Computed values

[r2SCAN+rVV10] single In_ad on TiN(111) + 1 ML O (adlayer at the next N lattice positions) (remark: an idealized termination): nearest-neighbor O distance at the lowest-energy site = 2.49 angstrom, adsorption height at the most stable site, measured from the clean surface's topmost atom = 1.93 angstrom, q_Bader at the most stable adsorption site = 0.84 e, magnitude of the adatom's Hirshfeld magnetic moment (spin only) at the lowest-energy site = 0.00 Bohr magnetons